Simulation summary

Task: estimate the r2SCAN+DMFT at 600 K with a fixed double counting result for ordered FeGe0.75Si0.25 (No. 146) (double counting: fixed, bands: r2scan, kelvin: 600).
Answer: magnetic-ion share of the DMFT DOS at the gap edge where that share is smaller (0 if gapless or if a wide band sets the gap) 0.00 %

Q: What does r2SCAN+U give for Ni6O7 (P-1)?
A: The average volume per atom is 10 Å³/atom.

Task: estimate the r2SCAN+U result for V2WO7 (No. 8).
Answer: formation energy from the elements -2.3 eV atom⁻¹

Q: What does r2SCAN give for Ba2AgTaO5 (No. 63)?
A: The formation energy from the elements is -2.7 eV atom⁻¹.

Task: estimate the r2SCAN+rVV10 result for IrAsO5 (No. 12) (remark: the magnetic order is undecided).
Answer: maximum local magnetic moment 0.74 Bohr magnetons, volume magnetization μ0M 0.25 T and spin polarization ratio at the Fermi energy (absolute value) 25 %

Task: estimate the HSE06 result for K5Ag4TbCu4F32 (No. 75) (remark: 4f moments left out).
Answer: net spin moment 0.0 μB per atom

Q: What does r2SCAN+U+rVV10 give for GeW2O7 (No. 4)?
A: The formation energy from the elements is -2.0 eV atom⁻¹.

Task: estimate the r2SCAN result for FrWCl7 (No. 194).
Answer: mass per unit volume 3.10 g cm⁻³ and formation energy ΔEcp relative to the most competing phases 87 meV/atom